DFT results

Compound & Space group & Theory & Specific surface energy [J/m²] \\
\hline
Al$_{5}$As$_{3}$S$_{3}$(0 1 0) surface & Cm, No. 8 & r²SCAN & 0.76 \\